First-principles data

r²SCAN gives F trapped at a vacancy of Ni in dinickel silicide (Pnma) (the lowest of the inequivalent Ni sites, F next to 1 Si) a closest F-Si contact of 1.70 Å and a F–vacancy distance (vacancy on the nearest ideal Ni site) of 0.68 Å.
r²SCAN gives the F-containing (101) twin boundary of NiSi (structure type MnP, F in interstitial positions) (0.99 solute atoms per nm²) (remark: a lower structure may exist) a min. F-Si interatomic distance, d_min of 1.74 Å, a min. F-Ni interatomic distance, d_min of 2.00 Å, a Bader charge qB of the F impurity of -0.90 e and a dilation normal to the GB plane relative to the clean GB of 0.07 Å.